First-principles data

CSi11 [No. 8] by GFN1-xTB (tight binding) → cell volume per atom 19.9 Å3/atom
Fe2CoPd [No. 10] by DFT-LDA → density of states N(E) averaged over approximately E_F ± 0.2 eV 1.061 states/eV per atom, avg. Fermi velocity v_F 2.582 10⁵ m/s, spin polarization ratio near the Fermi energy -68.66 %, largest on-site spin moment 2.637 Bohr magnetons